- NH2 on C6H6/Mo(321) at a precoverage of 1.2 C6H6/nm², surface cell area 1.67 nm²: rev-vdW-DF2 (remark: this method missed its lab check on clean surfaces) formation energy (against NH3(g) and H2(g)) -1.69 eV
- adsorbate-free AlSb(110), reaction Zn(C2H5)2(g) → ZnC2H5* + C2H5* (dissociative adsorption; ZnC2H5 goes to the Sb atom and C2H5 to the Al atom) at two bonded surface atoms (bare Al and bare Sb), 1.61 nm² surface cell: HSE06-D3(BJ)//r2SCAN+rVV10 (remark: not checked against measurements) adsorption energy before reaction (negative if bound) -1.47 eV, reaction energy (from the separated reactants to the product) -1.91 eV
- TiF3 adsorbed on Si/Ti-terminated C54-TiSi2(131) (axes a < b < c): optB88-vdW//rev-vdW-DF2 (remark: the same calculation in rev-vdW-DF2 missed its lab check on binding energies) harmonic free energy of adsorption at 10 Pa (200 °C) -2.58 eV, harmonic free energy of adsorption at 10 Pa (300 °C) -2.31 eV, harmonic free energy of adsorption at 10 Pa (400 °C) -2.04 eV
- polar orthorhombic (Pca21) Hf0.5Zr0.5O2 with Mg on 6.25% of the cation sites and Ta on 12.5% of the cation sites, zero stress, single Hf13Zr13Ta4Mg2O64 SQS, homogeneous polarization switching via Pbcm, O ions crossing the cation planes: r2SCAN+rVV10 (remark: this method missed its lab check; real films switch at far lower fields) intrinsic coercive field from the path's steepest slope (forward) 15.8 MV/cm, intrinsic coercive field from the path's steepest slope (backward) 17.1 MV/cm
- ligand-exchange pathway from Hf(CH3)2Cl2 + Al(CH3)3 to Hf(CH3)3Cl + Al(CH3)2Cl in the gas phase: CCSD(T)//ωB97X-D3(BJ) (remark: not checked against measurements) reaction enthalpy at 298 K 35.7 kJ/mol
- amorphous 2:3:1 indium-gallium-zinc oxide, In atom (neighbours O at 2.10, 2.11, 2.14, 2.16, 2.31 and 2.37 Å; nearest metal In at 2.99 Å; 4.02 Å from the defect) at an O vacancy with one H 3.3 Å away (charge 0; as H on metal; the missing O was bonded to 2 In, 1 Ga and 1 Zn; the metals nearest to the vacant site are In at 1.9 Å, In at 2.0 Å, In at 2.6 Å, In at 2.8 Å and Ga at 3.4 Å): DFT-r2SCAN (remark: not checked against measurements; a learned potential made the glass; this method's Ga and In couplings were 30 to 70% too small in two measured radicals; the isotropic part lacks core polarization; this form is never the stable one in HSE06) isotropic ¹¹⁵In hyperfine coupling 72.4 MHz, principal ¹¹⁵In hyperfine value (smallest in size) 71.6 MHz, principal ¹¹⁵In hyperfine value (middle in size) 72.0 MHz, principal ¹¹⁵In hyperfine value (largest in size) 73.6 MHz
- α-aluminum(III) oxide in R-3c, Y dopant on an Al site next to an O vacancy, spin magnetic moments of 1 and 0 μB in charge states -1 and -2, respectively: HISS (remark: the spin is unsure; a lower electronic state was found; such values missed their lab check) emission width at 0 K (hole capture at charge -2) 0.70 eV
- non-crystalline GeSe2, one Xe atom, at one supercell's bottleneck, with a closest Xe–Se contact of 3.29 Å and its centre 2.04 Å from the nearest atom of the empty host: rev-vdW-DF2 on r2SCAN+rVV10 geometries (remark: not checked against measurements; a learned potential made the glass; the top is approximate, as no saddle converged) barrier to permeation (highest point of the easiest path through the glass, relative to the free gas) 1.21 eV, barrier to diffusion (highest point of the easiest path through the glass, relative to the lowest site) 1.30 eV
- substitutional C on the O site plus added H near the a-SiO2/a-InGaZnO4 heterointerface (interface model 2), in the amorphous InGaZnO4, 6.6 Å away from interface 1: DFT-HSE06 (remark: one site in one model; its depth differs with its charge) net spin moment (charge state +3) 0.00 μB
- fluorinated ZnO(10-10) surface of wurtzite, 11.9 F per nm², surface Zn atom (bonded to 3 F and O, and to Cl of the adsorbate; 1.3 Å below the adsorbate-free surface's top heavy atom) beside reacted AlMe2Cl (split into C2H6Al (on F, O and Zn) and Cl (on Zn)), surface concentration Γ = 0.75 nm⁻²: r2SCAN on r2SCAN+rVV10 geometries (remark: the surface is metastable, as it has a lower form; other products may be lower) Bader charge of Zn (ground state) 1.39 e, Bader charge of Zn (with the core hole, counting its charge) 1.98 e
- ligand-exchange intermediate for Co(CH2CHCH2)(CO)3(g) + TiCl4(g) → CoCl(CO)3(g) + Ti(CH2CHCH2)Cl3(g), singlet spin state, old bonds retained alongside the new: r2SCAN-D4//ωB97X-D3(BJ) (ωB97X-V for some structures) (remark: not checked against measurements) enthalpy at 298 K relative to the separated reactants 49.3 kJ/mol
- additional titanium atom in the amorphous Al2O3 matrix, net charge +4, Fermi energy at midgap, cell average over ground-state sites: DFT-r2SCAN (remark: not checked against measurements; a learned potential made the glass) solution energy (against bulk Ti) -0.45 eV, solution energy (against a free Ti atom) -5.09 eV